First-principles data

1. Zr2HgSn (space group P4/mmm): PET-OMat-S (machine-learned potential) elastic stiffness c44 57.57 GPa, Poisson's ratio νH in the Hill approximation 0.350, longitudinal wave velocity of the polycrystalline aggregate 3.888 km s⁻¹, polycrystalline transverse sound velocity 1.865 km s⁻¹, Debye temperature derived from elastic moduli 223.2 K
2. Ba6SiGeO2 (space group P4/mmm, #123): HSE elastic stiffness c44 27.59 GPa, Poisson's ratio νH in the Hill approximation 0.222, longitudinal wave velocity of the polycrystalline aggregate 3.938 km s⁻¹, polycrystalline transverse sound velocity 2.354 km s⁻¹, Debye temperature derived from elastic moduli 247.2 K
3. MnAl2PbO6 (space group R3): r²SCAN (remark: not the ground state) elastic stiffness c44 63.73 GPa, max. atomic spin moment ms 2.656 μ_B, Poisson's ratio νH in the Hill approximation 0.295, longitudinal wave velocity of the polycrystalline aggregate 6.656 km s⁻¹, polycrystalline transverse sound velocity 3.589 km s⁻¹, Debye temperature derived from elastic moduli 548.1 K
4. Zr3Ta2AlC2 (space group P3m1, #156): PET-OMat-S (machine-learned potential) elastic stiffness c44 33.79 GPa, Poisson's ratio νH in the Hill approximation 0.337, longitudinal wave velocity of the polycrystalline aggregate 4.843 km s⁻¹, polycrystalline transverse sound velocity 2.399 km s⁻¹, Debye temperature derived from elastic moduli 313.7 K
5. RuNiGe2Si2 (space group R-3m, #166): SevenNet-l3i5 (machine-learned potential) elastic stiffness c44 18.37 GPa, Poisson's ratio νH in the Hill approximation 0.459, longitudinal wave velocity of the polycrystalline aggregate 4.973 km s⁻¹, polycrystalline transverse sound velocity 1.364 km s⁻¹, Debye temperature derived from elastic moduli 187.0 K
6. Mg3WPt12 (space group P4/mmm): EAM (force field) elastic stiffness c44 58.34 GPa, Poisson's ratio νH in the Hill approximation 0.400, longitudinal wave velocity of the polycrystalline aggregate 3.872 km s⁻¹, polycrystalline transverse sound velocity 1.579 km s⁻¹, Debye temperature derived from elastic moduli 212.5 K
7. Co2PdNi9 (space group P4/mmm): SevenNet-0 (machine-learned potential) elastic stiffness c44 106.0 GPa, Poisson's ratio νH in the Hill approximation 0.354, longitudinal wave velocity of the polycrystalline aggregate 5.788 km s⁻¹, polycrystalline transverse sound velocity 2.752 km s⁻¹, Debye temperature derived from elastic moduli 411.4 K
8. MgSc2S4 (space group R-3m): PET-OMat-S+D3(BJ) (machine-learned potential) elastic stiffness c44 3.80 GPa, Poisson's ratio νH in the Hill approximation 0.425
9. Ga8TeSe4S3 (space group P3m1, #156): PET-OMAD-S+D3(BJ) (machine-learned potential) elastic stiffness c44 11.74 GPa, Poisson's ratio νH in the Hill approximation 0.270
10. Li3In (space group I4/mmm, #139), lattice parameters set to Pd3In values: r²SCAN elastic stiffness c44 43.69 GPa
11. MgAl2GeO6 (space group R3): rigid-ion Morse (force field) elastic stiffness c44 89.18 GPa, Poisson's ratio νH in the Hill approximation 0.293, longitudinal wave velocity of the polycrystalline aggregate 9.127 km s⁻¹, polycrystalline transverse sound velocity 4.940 km s⁻¹, Debye temperature derived from elastic moduli 786.6 K
12. CsFeF6 (space group R-3, #148): r²SCAN elastic stiffness c44 1.53 GPa, max. atomic spin moment ms 2.510 μ_B, Poisson's ratio νH in the Hill approximation 0.353, longitudinal wave velocity of the polycrystalline aggregate 2.532 km s⁻¹, polycrystalline transverse sound velocity 1.208 km s⁻¹, Debye temperature derived from elastic moduli 159.4 K
13. Ga5P2AsSb2 (space group R3m, #160): PET-MAD-S 1.6 (machine-learned potential) elastic stiffness c44 34.03 GPa, Poisson's ratio νH in the Hill approximation 0.244, empirically estimated Vickers hardness 5.717 GPa, longitudinal wave velocity of the polycrystalline aggregate 4.718 km s⁻¹, polycrystalline transverse sound velocity 2.745 km s⁻¹, Debye temperature derived from elastic moduli 313.9 K
14. Ca5Bi2OSe (space group P4/mmm, #123): MACE-MPA-0 (machine-learned potential) elastic stiffness c44 28.91 GPa, Poisson's ratio νH in the Hill approximation 0.197, longitudinal wave velocity of the polycrystalline aggregate 4.105 km s⁻¹, polycrystalline transverse sound velocity 2.522 km s⁻¹, Debye temperature derived from elastic moduli 273.1 K
15. lithium aluminum disulfide (space group I-42d, #122): PET-OMAD-S (machine-learned potential) elastic stiffness c44 32.55 GPa, Poisson's ratio νH in the Hill approximation 0.298, longitudinal wave velocity of the polycrystalline aggregate 5.977 km s⁻¹, polycrystalline transverse sound velocity 3.208 km s⁻¹, Debye temperature derived from elastic moduli 396.0 K
16. KIrS2 (space group P6_3/mmc, #194): PET-OMat-S (machine-learned potential) elastic stiffness c44 27.92 GPa, Poisson's ratio νH in the Hill approximation 0.285, longitudinal wave velocity of the polycrystalline aggregate 4.274 km s⁻¹, polycrystalline transverse sound velocity 2.345 km s⁻¹, Debye temperature derived from elastic moduli 284.9 K